Computed values

clean Ir(111), Ta atom (bonded to 4 N, and to Ir of the surface) of intact adsorbed Ta(NtBu)(NEt2)3, 0.63 nm⁻² coverage | r²SCAN on r²SCAN+rVV10 geometries | Bader charge of Ta (ground state): 2.24 e | Bader charge of Ta (with the core hole, counting its charge): 1.82 e | adsorbate's gain of Bader electrons with the core hole (which overstates the charge transfer): 1.06